Within ωB97X-D3(BJ), the gas-phase reaction between YCl3 and SiH2 yielding the insertion product Y(SiH2Cl)Cl2 (remark: the bond is only partly broken in the product) is found to have a q_Hirshfeld(Y) in the product of 0.67 e and a q_Hirshfeld(Si) in the product of 0.13 e.